TiHfTaGe6 (P2) by r²SCAN → average distance between Ta and its 10 nearest neighbours 2.811 angstrom, average distance between Hf and its 10 nearest neighbours 2.824 angstrom